DFT results

Task: estimate the transition-state theory on ωB97M-V//r²SCAN+rVV10 result for the reaction [C4H9S]* + HfCpCl3 → Cl* + [C4H9S]Hf(C5H5)Cl2 (HfCpCl3 = trichloro(cyclopentadienyl)hafnium) at a full inhibitor layer of butanethiol (bound by BuSH + OH* → C4H9S* + H2O; 3.3 per nm²) on amorphous HfO₂ with 6.7 OH/nm² (1.19 nm² periodic slab, gas held at 10 Pa) (remark: not checked against measurements; from a constrained structure, not a true saddle; in the adsorbed product the ligand only bridges to the surface; one patch of a glass that a learned potential made; the constraint may raise the top; the products lie above the transition state; with estimated vibrations).
Answer: log10 of the net rate per site in s⁻¹ at 150 °C, for this reaction in the absence of competing ones -1.7, log10 of the net rate per site in s⁻¹ at 250 °C, for this reaction in the absence of competing ones 1.9 and log10 of the net rate per site in s⁻¹ at 350 °C, for this reaction in the absence of competing ones 1.9

Task: estimate the transition-state theory on r²SCAN+rVV10 result for the reaction Ru(tmm)(CO)3 → Ru(tmm)(CO)2* + CO* (Ru(tmm)(CO)3 = tricarbonyl(trimethylenemethane)ruthenium) at a full inhibitor layer of isopropanol (bound by iPrOH → C3H7O* + ½ H2; 5.0 per nm²), less one molecule per cell, on bare TiN(100) (1.78 nm² cell, gas at 10 Pa) (remark: not checked against measurements; from a constrained structure, not a true saddle; its electronic state is in doubt; the product can fall back, so it assumes a further step that takes 1 s; the top may be a constrained point on the way into the layer; with estimated vibrations).
Answer: log10 of the net rate per site in s⁻¹ at 150 °C, for this reaction in the absence of competing ones -17.5, log10 of the net rate per site in s⁻¹ at 250 °C, for this reaction in the absence of competing ones -16.7 and log10 of the net rate per site in s⁻¹ at 350 °C, for this reaction in the absence of competing ones -16.2

Q: What does transition-state theory on rev-vdW-DF2//r²SCAN+rVV10 give for the reaction C4H10N* + H2 → BuNH2 + H* at a full inhibitor layer of butylamine (bound by BuNH2 → C4H10N* + ½ H2; 6.1 per nm²) on W(110) (clean surface) (1.48 nm² periodic slab, gas held at 10 Pa) (remark: r2SCAN+rVV10 missed its lab check on layers' densities and losses; a higher saddle may lie on the way; the loss may only thin the layer)?
A: The log10 of the net rate per site in s⁻¹ at 150 °C, for this reaction in the absence of competing ones is -8.4, the log10 of the net rate per site in s⁻¹ at 250 °C, for this reaction in the absence of competing ones is -4.2, the log10 of the net rate per site in s⁻¹ at 350 °C, for this reaction in the absence of competing ones is -1.7 and the log10 of the net rate per site in s⁻¹ at 450 °C, for this reaction in the absence of competing ones is -0.9.